Calculated properties

[r2SCAN+rVV10] monoclinic In₃LaI₆ (P2₁/c): net magnetization = 0.00 μB/atom
[DFT-r2SCAN] orthorhombic Al₂Re (Fddd) (remark: the magnetic order is undecided): net magnetization = 0.17 μB/atom
[DFT-r2SCAN] NbPd5Ag2 (I4/mmm): net magnetization = 0.00 μB/atom
[r2SCAN+rVV10] orthorhombic Ga₂Co₃Ge₂ (Immm): net magnetization = 0.20 μB/atom
[DFT-r2SCAN] trigonal Ru₁₆TiBi₇O₄₈ (P3̄1m): net magnetization = 0.00 μB/atom
[r2SCAN+D4] Ta3Te2 (P-3m1): net magnetization = 0.00 μB/atom
[DFT-r2SCAN] tetragonal SnAlAgSe₄ (I4̄): net magnetization = 0.00 μB/atom
[DFT-r2SCAN] tetragonal Pt₂Pd₂Sr₂P₃ (I4̄m2): net magnetization = 0.00 μB/atom
[DFT-r2SCAN] hexagonal AlIn₂Hf₂C₄ (P6₃/mmc): net magnetization = 0.00 μB/atom
[DFT-r2SCAN] Cs2Pd3Se4 (Fmmm): net magnetization = 0.00 μB/atom
[r2SCAN0] Ba8Zr7TiO24 (P4mm): net magnetization = 0.00 μB/atom
[DFT-r2SCAN] tetragonal Sn₂Cd₄Sr (P4₂/mnm): net magnetization = 0.00 μB/atom